Task: estimate the DFT-PBE result for Pb substituting for Li (next to 5 Li and 4 N) in Li16Nb2N8O (#148) (1/16 substitution).
Answer: mean dopant-site bond length (CN = 9) 2.915 Å and ΔV/V (per-atom volumes) 23.38 %